We ran r²SCAN on HfSc₇ [Fm3̄m, no. 225] and found that its calculated E_gap is 0.0 eV.
We ran r2SCAN+U on La3Al2MoO9 [P-3m1] and found that its calculated E_gap is 1.7 eV.